crystal  system  theory  remark  result
nitrogen incorporated in place of oxygen in an amorphous In-Zn-O network (In-to-Zn ratio of 1 to 2)  O site originally coordinated by two Zn at 1.96 and 2.03 Å and two In at 2.06 and 2.46 Å  HSE06 hybrid DFT  a learned potential made the glass; not checked against measurements, and a related check on crystals missed; one site in one model  reaction energy for filling the oxygen vacancy with ½N2 (charge state 0 → -1, Fermi level at the CBM, negative if favorable) 1.52 eV; reaction energy for filling the oxygen vacancy with ½N2 (charge state +2 → -1, Fermi level at the CBM, negative if favorable) -0.40 eV
N occupying the oxygen site in a-InGaZnO4 cooled from the melt at 270 K/ps  O site with d(O–Ga) = 1.82 Å and d(O–In) = 2.14, 2.32 Å in the defect-free cell  DD-PBE0  a learned potential made the glass; not checked against measurements, and a related check on crystals missed; one site in one model  reaction energy for filling the oxygen vacancy with ½N2 (charge state 0 → -1, Fermi level at the CBM, negative if favorable) 0.03 eV; reaction energy for filling the oxygen vacancy with ½N2 (charge state +2 → -1, Fermi level at the CBM, negative if favorable) -0.68 eV
F on O's site in amorphous In-Zn oxide (In:Zn = 1:3)  at an O site originally bonded to Zn at 1.95 Å, Zn at 1.98 Å, Zn at 2.01 Å, In at 2.22 Å  HSE06 (relaxed in HSE06)  a learned potential made the glass; not checked against measurements; one site in one model  reaction energy for filling the oxygen vacancy with ½F2 (charge state 0 → +1, Fermi level at the CBM, negative if favorable) -4.41 eV
substitutional Cl at the O site in amorphous Ga2O3  mean value over the sites  HISS  a learned potential made the glass; not checked against measurements  reaction energy for filling the oxygen vacancy with ½Cl2 (charge state 0 → +1, Fermi level at the CBM, negative if favorable) -0.17 eV; reaction energy for filling the oxygen vacancy with ½Cl2 (charge state +2 → +1, Fermi level at the CBM, negative if favorable) -2.81 eV
single Cl-for-O substitution in an amorphous oxide with cation composition In:Ga:Zn = 2:1:2  original local environment of the O site: 1 Zn at 1.88 Å, 1 Ga at 2.07 Å, 2 In at 2.16 and 2.34 Å  HSE06 (relaxed in HSE06)  a learned potential made the glass; not checked against measurements; one site in one model  reaction energy for filling the oxygen vacancy with ½Cl2 (charge state 0 → +1, Fermi level at the CBM, negative if favorable) -1.66 eV; reaction energy for filling the oxygen vacancy with ½Cl2 (charge state +2 → +1, Fermi level at the CBM, negative if favorable) -1.06 eV
single F-for-O substitution in an amorphous oxide with cation composition In:Ga:Zn = 1:2:1  where the host O had bonds of 1.85 Å to Ga, 1.94 Å to Zn and 2.27 Å to In  HSE06 hybrid DFT  a learned potential made the glass; not checked against measurements; one site in one model  reaction energy for filling the oxygen vacancy with ½F2 (charge state 0 → +1, Fermi level at the CBM, negative if favorable) -4.34 eV; reaction energy for filling the oxygen vacancy with ½F2 (charge state +2 → +1, Fermi level at the CBM, negative if favorable) -5.49 eV
single F-for-O substitution in an amorphous oxide with cation composition In:Ga:Zn = 2:1:1  O site originally coordinated by two Ga at 1.83 and 1.84 Å and one Zn at 2.03 Å  HSE06 hybrid DFT  a learned potential made the glass; not checked against measurements; one site in one model  reaction energy for filling the oxygen vacancy with ½F2 (charge state 0 → +1, Fermi level at the CBM, negative if favorable) -4.60 eV; reaction energy for filling the oxygen vacancy with ½F2 (charge state +2 → +1, Fermi level at the CBM, negative if favorable) -3.81 eV
single F-for-O substitution in an amorphous oxide with cation composition In:Ga:Zn = 4:1:1  original local environment of the O site: 1 Ga at 2.00 Å, 1 Zn at 2.07 Å, 2 In at 2.27 and 2.30 Å  DD-PBE0  a learned potential made the glass; not checked against measurements; one site in one model  reaction energy for filling the oxygen vacancy with ½F2 (charge state +2 → +1, Fermi level at the CBM, negative if favorable) -4.13 eV
single F-for-O substitution in an amorphous oxide with cation composition In:Ga:Zn = 1:3:2  fourfold O site in the pristine host, with Ga at 1.82 Å and Zn at 1.99, 2.00 and 2.02 Å  r2SCAN meta-GGA  a learned potential made the glass; not checked against measurements; one site in one model  reaction energy for filling the oxygen vacancy with ½F2 (charge state 0 → +1, Fermi level at the CBM, negative if favorable) -4.67 eV; reaction energy for filling the oxygen vacancy with ½F2 (charge state +2 → +1, Fermi level at the CBM, negative if favorable) -4.53 eV